First-principles data

Ga$_{2}$S$_{3}$ (#8), uniaxial strain ∥ [001]: +1.6% / MACE-MPA-0 (machine-learned potential) / strain energy: 0.656 meV atom⁻¹ / stress along the uniaxial loading direction (positive for tension): 0.513 GPa
ordered Cd$_{0.4}$Mg$_{0.6}$S$_{0.6}$Se$_{0.4}$ (#44), -1.6% (010) biaxial strain / PET-MAD-S 1.6+D3(BJ) (machine-learned potential) / strain energy: 3.317 meV atom⁻¹ / mean in-plane normal stress in the tension-positive convention: -1.342 GPa
2H-Si, +2.25% [0001]/[1$\bar{1}$00] shear strain / DFT-PBEsol / strain energy: 1.492 meV atom⁻¹ / shear component of the stress tensor: 1.058 GPa
ordered Cu$_{2}$CdSn$_{0.5}$Si$_{0.5}$SSe$_{3}$ (#8), +3% axial strain along [001] at fixed cross-section / DFT-PBEsol / strain energy: 5.977 meV atom⁻¹ / stress along the uniaxial loading direction (positive for tension): 2.965 GPa
L12 Co$_{3}$V, +2.4% (001) biaxial strain / MEAM (force field) / strain energy: 9.173 meV atom⁻¹ / mean in-plane normal stress in the tension-positive convention: 5.307 GPa
PtMn$_{5}$ (#65), +2.25% [001]/[100] shear strain / PET-OMat-S (machine-learned potential) / strain energy: 2.097 meV atom⁻¹ / shear component of the stress tensor: 2.336 GPa
C$_{16}$H$_{10}$HgN$_{4}$S$_{4}$ (#5), -1.6% (001) biaxial strain / rVV10 / strain energy: 0.415 meV atom⁻¹ / mean in-plane normal stress in the tension-positive convention: -0.466 GPa
ordered Ba$_{0.25}$Ca$_{0.75}$GeO$_{3}$ (#6), -1.2% (100) biaxial strain / PET-OMat-S (machine-learned potential) (remark: doubtful) / strain energy: 3.456 meV atom⁻¹ / mean in-plane normal stress in the tension-positive convention: -4.187 GPa
Ga2Al4P3As3 (Pm), -1.5% biaxial strain in the (001) plane, other dimensions held / GFN1-xTB (tight binding) / strain energy: 5.261 meV atom⁻¹ / mean in-plane normal stress in the tension-positive convention: -2.673 GPa
MgZn7O8 (Cm), +1.6% biaxial strain in the (100) plane / rigid-ion Morse (force field) / strain energy: 3.441 meV atom⁻¹ / mean in-plane normal stress in the tension-positive convention: 2.938 GPa
Pt$_{2}$Co (#139), +2% (001) biaxial strain / DFT-PBEsol (remark: doubtful) / strain energy: 12.70 meV atom⁻¹
ordered GeS$_{0.5}$Te$_{0.5}$ (#160), -1.5% (0001) biaxial strain / MACE-MPA-0 (machine-learned potential) (remark: doubtful: it relaxed to a cell whose proportions differ from the given one's by over 8%) / strain energy: 1.696 meV atom⁻¹ / mean in-plane normal stress in the tension-positive convention: -0.716 GPa